formula	system	method	remark	result
gallium zinc oxide (amorphous, 1 Ga per 1 Zn)	O atom (bonded to 3 Ga at 1.85 to 1.89 Å) (the higher in coupling of 2 such), quenched structure 1, no defects	r²SCAN	such values missed their lab check; a learned potential made the glass	quadrupole coupling C_Q of ¹⁷O 5.90 MHz; field-gradient asymmetry η 0.06
amorphous InGaZnO4 (cooled at 270 K/ps)	O atom (bonded to 2 Ga and 1 Zn; to 1 In, 2 Ga and 1 Zn without the defect; 2.64 Å from the defect) at interstitial H (charge -1; as a hydroxyl; nearest metals Ga at 2.5 Å, Ga at 2.6 Å, Zn at 2.6 Å, In at 2.7 Å and Ga at 2.8 Å)	r²SCAN	such values missed their lab check; a learned potential made the glass; it may ionize in a larger cell; metals trap two of the electrons, and in HSE06 such forms are almost never as stable as charge +1; includes a lasting rearrangement of the glass	quadrupole coupling C_Q of ¹⁷O 3.21 MHz; field-gradient asymmetry η 0.54
a-InGaZnO (In:Ga:Zn = 1:1:2)	O atom (of a hydroxyl; neighbours Ga at 1.88 Å (which has 4 O), Zn at 2.04 Å (4 O); H at 0.981 Å; 0.98 Å from the defect) at interstitial H (charge +1; as a hydroxyl; nearest metals Ga at 2.3 Å, Zn at 2.4 Å, Ga at 2.7 Å, Zn at 2.9 Å and Ga at 3.6 Å)	r²SCAN	such values missed their lab check; a learned potential made the glass	quadrupole coupling C_Q of ¹⁷O 7.35 MHz; field-gradient asymmetry η 0.57
indium gallium oxide (amorphous, 3 In per 1 Ga)	O atom (bonded to 2 In and 1 Ga; 3.45 Å from the defect) at an O vacancy (charge 0; the missing O was bonded to 2 In and 1 Ga; nearest metals Ga at 1.6 Å, In at 2.0 Å, In at 2.2 Å, Ga at 3.0 Å and In at 3.5 Å)	r²SCAN	such values missed their lab check; a learned potential made the glass	quadrupole coupling C_Q of ¹⁷O 6.11 MHz; field-gradient asymmetry η 0.30
a-InGaZnO (In:Ga:Zn = 1:3:6)	O atom (bonded to 1 In and 3 Zn; 3.11 Å from the defect) at interstitial H (charge -1; as H on metal; nearest metals Ga at 1.6 Å, Zn at 1.9 Å, Ga at 2.5 Å, Zn at 3.2 Å and Zn at 3.5 Å)	r²SCAN	such values missed their lab check; a learned potential made the glass; usually not the lowest form at this charge	quadrupole coupling C_Q of ¹⁷O 3.43 MHz; field-gradient asymmetry η 0.70
a-InGaZnO (In:Ga:Zn = 1:3:2)	O atom (bonded to 1 Ga and 2 Zn at 1.84 to 1.95 Å), quenched structure 5, no defects	r2SCAN with semicore states	such values missed their lab check; a learned potential made the glass	quadrupole coupling C_Q of ¹⁷O 3.81 MHz
amorphous In2O3	O atom (bonded to 3 In; to 4 In without the defect; 3.05 Å from the defect) at interstitial H (charge -1; as a hydroxyl; nearest metals In at 2.6 Å, In at 2.7 Å, In at 2.8 Å, In at 2.9 Å and In at 2.9 Å)	r²SCAN	such values missed their lab check; a learned potential made the glass; it may ionize in a larger cell; metals trap two of the electrons, and in HSE06 such forms are almost never as stable as charge +1; includes a lasting rearrangement of the glass	quadrupole coupling C_Q of ¹⁷O 4.24 MHz; field-gradient asymmetry η 0.41
indium zinc oxide (amorphous, 2 In per 1 Zn)	O atom (bonded to 2 In and 2 Zn; 2.85 Å from the defect) at interstitial H (charge -1; as a hydroxyl; nearest metals Zn at 2.6 Å, In at 2.7 Å, In at 2.8 Å, Zn at 2.9 Å and In at 3.1 Å)	HSE06 on r2SCAN geometries	such values missed their lab check; a learned potential made the glass; it may ionize in a larger cell; metals trap two of the electrons, and in HSE06 such forms are almost never as stable as charge +1	quadrupole coupling C_Q of ¹⁷O 1.23 MHz
indium zinc oxide (amorphous, 1 In per 2 Zn)	O atom (bonded to 2 In and 2 Zn at 1.96 to 2.46 Å), quenched structure 2, no defects	r2SCAN with semicore states	such values missed their lab check; a learned potential made the glass	quadrupole coupling C_Q of ¹⁷O 3.44 MHz
a-InGaZnO (In:Ga:Zn = 3:1:1)	O atom (neighbours In at 2.08 Å (which has 5 O), In at 2.20 Å (5 O), In at 2.26 Å (6 O), Zn at 2.43 Å (5 O); 2.67 Å from the defect) at interstitial H (charge -1; as H on metal; nearest metals In at 1.8 Å, Zn at 1.9 Å, Ga at 2.7 Å, In at 2.9 Å and In at 3.3 Å)	LAK on r2SCAN geometries	such values missed their lab check; a learned potential made the glass; usually not the lowest form at this charge	quadrupole coupling C_Q of ¹⁷O -3.57 MHz; field-gradient asymmetry η 0.74
indium zinc oxide (amorphous, 5 In per 1 Zn)	O atom (bonded to 4 In; 2.79 Å from the defect) at an O vacancy holding one H (charge +1; as H on metal; the missing O was bonded to 3 In and 1 Zn; nearest metals In at 2.0 Å, Zn at 2.5 Å, In at 2.6 Å, In at 2.8 Å and In at 3.0 Å)	HSE06 on r2SCAN geometries	such values missed their lab check; a learned potential made the glass	quadrupole coupling C_Q of ¹⁷O -0.84 MHz
amorphous In-Zn oxide (In:Zn = 1:3)	O atom (bonded to 3 Zn; to 4 Zn without the defect; 1.59 Å from the defect) at interstitial H (charge +1; as a hydroxyl; nearest metals Zn at 2.3 Å, In at 2.5 Å, Zn at 2.7 Å, Zn at 2.7 Å and Zn at 2.8 Å)	LAK on r2SCAN geometries	such values missed their lab check; a learned potential made the glass; includes a lasting rearrangement of the glass; the sign means little, as η is near 1	quadrupole coupling C_Q of ¹⁷O -1.81 MHz